At the PBEsol level, Mn3Co6Ga2Sn intermetallic [No. 164] shows a density of states within about 0.4 eV of the Fermi level of 0.554 states/eV per atom and a largest spin moment on one atom of 2.852 μB. At the PBEsol level, gallium aluminum antimonide (GaAlSb2) [No. 160] ((0001) in-plane biaxial strain of -1%) shows an energy relative to the unstrained cell of 2.234 meV/atom and a mean in-plane stress, positive in tension of -1.205 GPa. According to PBE, Fe8Co5Pd3 [Cmm2] (-1.5% biaxial strain in the (001) plane) has a density of states within about 0.4 eV of the Fermi level of 0.822 states/eV per atom, a spin polarisation near the Fermi level of -59.04 %, a largest spin moment on one atom of 2.849 μB, an energy relative to the unstrained cell of 5.176 meV/atom and a mean in-plane stress, positive in tension of -4.156 GPa. At the r2SCAN level, Ca3Al intermetallic [No. 225] shows a density of states within about 0.2 eV of the Fermi level of 0.691 states/eV per atom and a mean Fermi velocity of 4.058 10⁵ m/s.